DFT results

F on O's site in amorphous In-Zn oxide (In:Zn = 1:3), at an O site originally bonded to Zn at 1.96 Å, Zn at 1.96 Å, Zn at 2.00 Å, Zn at 2.05 Å by HISS (remark: a learned potential made the glass; not checked against measurements; one site in one model) -> Fermi level, counted upwards from the conduction band minimum, at which the ion takes two electrons and parts into a neutral O vacancy and a distant ion (charge +1) 0.76 eV
one Cl atom replacing one O atom in amorphous In-Zn oxide (In:Zn atomic ratio 2:1), substituting an O whose pristine bonds were Zn 1.87 Å, In 2.04 Å, Zn 2.05 Å by DD-PBE0 (remark: a learned potential made the glass; not checked against measurements; one site in one model; includes a lasting rearrangement of the glass) -> Fermi level, counted upwards from the conduction band minimum, at which the ion takes two electrons and parts into a neutral O vacancy and a distant ion (charge +1) 0.82 eV
Cl on O's site in amorphous In-Ga oxide (In:Ga = 1:2), at an O site originally bonded to Ga at 1.86 Å, Ga at 1.87 Å, Ga at 2.06 Å by HISS (remark: a learned potential made the glass; not checked against measurements; one site in one model; includes a lasting rearrangement of the glass) -> Fermi level, counted upwards from the conduction band minimum, at which the ion takes two electrons and parts into a neutral O vacancy and a distant ion (charge +1) 0.54 eV
one F atom replacing one O atom in amorphous In-Ga oxide (In:Ga atomic ratio 1:1), former O site (originally 3 × Ga at 1.89/1.92/2.20 Å, 1 × In at 2.16 Å) by HSE06 (remark: a learned potential made the glass; not checked against measurements; one site in one model) -> Fermi level, counted upwards from the conduction band minimum, at which the ion takes two electrons and parts into a neutral O vacancy and a distant ion (charge +1) 0.53 eV
F occupying the oxygen site in amorphous 3:1:1 In-Ga-Zn oxide, oxygen position formerly bound to one zinc (1.91 Å) and two indium atoms (2.02, 2.03 Å) by HISS (remark: a learned potential made the glass; not checked against measurements; one site in one model) -> Fermi level, counted upwards from the conduction band minimum, at which the ion takes two electrons and parts into a neutral O vacancy and a distant ion (charge +1) 0.02 eV
Cl occupying the oxygen site in amorphous 1:4:1 In-Ga-Zn oxide, per-site values, averaged by DD-PBE0 (remark: a learned potential made the glass; not checked against measurements; the sites that gave a value needn't be typical; some of the neutral vacancies are shallow in r2SCAN, and may ionise in a larger cell) -> Fermi level, counted upwards from the conduction band minimum, at which the ion takes two electrons and parts into a neutral O vacancy and a distant ion (charge +1) -0.16 eV
F on O's site in amorphous In-Ga-Zn oxide (In:Ga:Zn = 3:2:1), at an O site originally bonded to Ga at 1.84 Å, In at 2.08 Å, In at 2.11 Å by DD-PBE0 (remark: a learned potential made the glass; not checked against measurements; one site in one model) -> Fermi level, counted upwards from the conduction band minimum, at which the ion takes two electrons and parts into a neutral O vacancy and a distant ion (charge +1) 0.34 eV
one Cl atom replacing one O atom in amorphous In-Zn oxide (In:Zn atomic ratio 1:5), at an O site with original Zn–O bonds of 1.98 and 2.01 Å and In–O bonds of 2.16 and 2.23 Å by DD-PBE0 (remark: a learned potential made the glass; not checked against measurements; one site in one model; may include the glass's own relaxation) -> Fermi level, counted upwards from the conduction band minimum, at which the ion takes two electrons and parts into a neutral O vacancy and a distant ion (charge +1) 0.59 eV
one F atom replacing one O atom in amorphous Ga-Zn oxide (Ga:Zn atomic ratio 1:2), fourfold O site in the pristine host, with Ga at 1.87 Å and Zn at 1.99, 2.20 and 2.21 Å by HSE06 (remark: a learned potential made the glass; not checked against measurements; one site in one model) -> Fermi level, counted upwards from the conduction band minimum, at which the ion takes two electrons and parts into a neutral O vacancy and a distant ion (charge +1) 0.03 eV
single F-for-O substitution in amorphous-phase Ga$_{2}$O$_{3}$, at the oxygen site whose three bonds to gallium measured 1.86, 1.89 and 1.96 Å before defect formation by r2SCAN (remark: a learned potential made the glass; not checked against measurements; one site in one model) -> Fermi level, counted upwards from the conduction band minimum, at which the ion takes two electrons and parts into a neutral O vacancy and a distant ion (charge +1) 0.28 eV
F occupying the oxygen site in amorphous 1:1:4 In-Ga-Zn oxide, O site originally coordinated by three Zn at 1.87, 1.92 and 1.93 Å and one In at 2.24 Å by HSE06 (relaxed in HSE06) (remark: a learned potential made the glass; not checked against measurements; one site in one model) -> Fermi level, counted upwards from the conduction band minimum, at which the ion takes two electrons and parts into a neutral O vacancy and a distant ion (charge +1) 0.10 eV
one F atom replacing one O atom in amorphous Ga-Zn oxide (Ga:Zn atomic ratio 1:1), fourfold O site in the pristine host, with Ga at 1.83 Å and Zn at 1.97, 2.07 and 2.31 Å by HISS (remark: a learned potential made the glass; not checked against measurements; one site in one model) -> Fermi level, counted upwards from the conduction band minimum, at which the ion takes two electrons and parts into a neutral O vacancy and a distant ion (charge +1) -0.31 eV
F on O's site in amorphous Ga-Zn oxide (Ga:Zn = 1:5), at an O site originally bonded to Ga at 1.82 Å, Zn at 1.96 Å, Zn at 2.02 Å, Zn at 2.38 Å by HSE06 (remark: a learned potential made the glass; not checked against measurements; one site in one model) -> Fermi level, counted upwards from the conduction band minimum, at which the ion takes two electrons and parts into a neutral O vacancy and a distant ion (charge +1) 0.16 eV
F on O's site in amorphous In-Ga-Zn oxide (In:Ga:Zn = 3:1:2), at an O site originally bonded to Zn at 1.93 Å, Zn at 1.94 Å, In at 2.05 Å by DD-PBE0 (remark: a learned potential made the glass; not checked against measurements; one site in one model) -> Fermi level, counted upwards from the conduction band minimum, at which the ion takes two electrons and parts into a neutral O vacancy and a distant ion (charge +1) 0.39 eV
F occupying the oxygen site in amorphous 5:1:6 In-Ga-Zn oxide, at an O site with original Zn–O bonds of 2.02 and 2.03 Å and In–O bonds of 2.17 and 2.19 Å by DD-PBE0 (remark: a learned potential made the glass; not checked against measurements; one site in one model) -> Fermi level, counted upwards from the conduction band minimum, at which the ion takes two electrons and parts into a neutral O vacancy and a distant ion (charge +1) 0.63 eV
F occupying the oxygen site in amorphous 1:1:2 In-Ga-Zn oxide, former O site (originally 2 × Zn at 1.94/2.00 Å, 1 × In at 2.12 Å, 1 × Ga at 2.14 Å) by HSE06 (remark: a learned potential made the glass; not checked against measurements; one site in one model; includes a lasting rearrangement of the glass) -> Fermi level, counted upwards from the conduction band minimum, at which the ion takes two electrons and parts into a neutral O vacancy and a distant ion (charge +1) 0.27 eV
Cl occupying the oxygen site in amorphous 1:3:2 In-Ga-Zn oxide, oxygen position formerly bound to one gallium (1.85 Å) and two indium atoms (2.09, 2.09 Å) by DD-PBE0 (remark: a learned potential made the glass; not checked against measurements; one site in one model) -> Fermi level, counted upwards from the conduction band minimum, at which the ion takes two electrons and parts into a neutral O vacancy and a distant ion (charge +1) -0.16 eV
F occupying the oxygen site in amorphous 1:2:1 In-Ga-Zn oxide, at an O site with original bond lengths of 1.85 and 1.86 Å (Ga–O) and 2.22 Å (In–O) by HSE06 (remark: a learned potential made the glass; not checked against measurements; one site in one model) -> Fermi level, counted upwards from the conduction band minimum, at which the ion takes two electrons and parts into a neutral O vacancy and a distant ion (charge +1) 0.70 eV
F occupying the oxygen site in amorphous 4:1:1 In-Ga-Zn oxide, O site, originally CN = 4 with r(O–In) = 2.12, 2.15, 2.17, 2.20 Å by HSE06 (remark: a learned potential made the glass; not checked against measurements; one site in one model) -> Fermi level, counted upwards from the conduction band minimum, at which the ion takes two electrons and parts into a neutral O vacancy and a distant ion (charge +1) 0.94 eV
fluorine incorporated in place of oxygen in a low-density amorphous InGaZnO$_{4}$ network (mass density 5.53 g/cm³), fourfold O site in the pristine host, with Ga at 1.87 Å and In at 2.11, 2.24 and 2.42 Å by HSE06 (relaxed in HSE06) (remark: a learned potential made the glass; not checked against measurements; one site in one model; includes a lasting rearrangement of the glass) -> Fermi level, counted upwards from the conduction band minimum, at which the ion takes two electrons and parts into a neutral O vacancy and a distant ion (charge +1) 0.47 eV
one F atom replacing one O atom in amorphous Ga-Zn oxide (Ga:Zn atomic ratio 2:1), at the oxygen site whose three bonds to gallium measured 1.87, 1.90 and 1.94 Å before defect formation by HISS (remark: a learned potential made the glass; not checked against measurements; one site in one model) -> Fermi level, counted upwards from the conduction band minimum, at which the ion takes two electrons and parts into a neutral O vacancy and a distant ion (charge +1) -0.27 eV